Calculations on zirconium monogermanide (ZrGe) (Pm-3m) with r²SCAN yield a calculated density of 7.13 g/cm^3, an E<sub>compound</sub> − E<sub>competing</sub> phases of 476 meV per atom and a N(E<sub>F</sub>) of 1.35 per eV per atom.

Calculations on Nb<sub>3</sub>ZnC (niobium zinc carbide) (Cmcm) with r²SCAN yield a magnetization M of 0.00 μB per atom.

With r2SCAN+rVV10, we obtain for AgPtAsS<sub>2</sub> (Cmc2<sub>1</sub>) a calculated density of 7.67 g/cm^3, an E<sub>compound</sub> − E<sub>competing</sub> phases of -7 meV per atom and a cohesive energy per atom of 4.07 eV atom⁻¹.

Calculations on Ca4Cu (C2/m) with linear response in r2SCAN yield a λ<sub>ep</sub> of 0.18.